DFT results

Calculations on Ta7PbW8 (space group Amm2, no. 38) (intermediate defect pair) with PET-OMat-S (machine-learned potential) yield a binding energy Eb of the defect pair (negative for attraction) of 0.023 eV.
With r²SCAN+D3(BJ)-ATM, we obtain for Mg2NbPd3(110) surface (space group P4/mmm, no. 123) (thickness t = 4.1 Å) a γ_surf of 1.80 J m-2.
Calculations on Sr2ScO3Cl(100) surface (space group P4/nmm, no. 129) (thickness t = 10.2 Å) with HSE06 yield a γ_surf of 0.79 J m-2.
Calculations on a Cd-on-Hf substitution in rock salt hafnium mononitride (doped with 3.7% cadmium) with LAK yield a mean density of states in a window of roughly ±0.4 eV centred on EF of 0.262 states/eV per atom.
Calculations on Ta2PtAl3(10-10) surface (space group P6_3/mmc, no. 194) (thickness t = 13.4 Å) with SOGGA yield a mean density of states in a window of roughly ±0.2 eV centred on EF of 0.505 states/eV per atom.
Calculations on a film, in (110) orientation, of ScAuAg (roughly 7 angstroms thick) with GGA-PBEsol yield a mean density of states in a window of roughly ±0.2 eV centred on EF of 0.719 states/eV per atom.
With DD-r²SCANH, we obtain for a neutral Tl-on-Rb antisite in RbTlS (space group R3m) (36-atom cell) a theoretical maximum gap around the Fermi energy of 2.865 eV and a theoretical E_LUMO − E_HOMO of 2.865 eV.
Calculations on Hg substituting for In (site 2 of 2) in Rb4In2S5 (space group P-1) (1 in 8) with DD-r²SCANH yield a theoretical maximum gap around the Fermi energy of 2.663 eV, a net μ_spin per cell of 1 μ_B and a max. atomic spin moment ms of 0.222 μ_B.
Calculations on a Sb-on-Sn substitution in cubic niobium stannide (1 out of 8) with OFR2 yield a mean density of states in a window of roughly ±0.4 eV centred on EF of 1.143 states/eV per atom.
With r²SCAN, we obtain for neutral Ga on the In site (site 2 of 2) in ordered In0.375Ga0.375Al0.25P (space group P-4, no. 81) (32 atoms per supercell) a theoretical maximum gap around the Fermi energy of 1.861 eV and a theoretical E_LUMO − E_HOMO of 1.861 eV.
Calculations on CaLa2Au6 (space group P6/mmm, no. 191) with GGA-PBEsol yield a mean density of states in a window of roughly ±0.4 eV centred on EF of 0.625 states/eV per atom, a shear modulus (VRH average) of 14.07 GPa, a Young's modulus (Voigt–Reuss–Hill average) of 39.78 GPa, a single-crystal elastic constant C11 of 144.7 GPa, a single-crystal elastic constant C12 of 129.9 GPa and a single-crystal elastic constant C13 of 54.39 GPa.
With HSE06, we obtain for a neutral vacancy on the In sublattice in Sr2InAs2 (space group Cc, no. 9) (30-atom cell, μi = μi(pure element)) (remark: doubtful: it includes the strain energy of another functional's geometry) an E_form of -0.52 eV.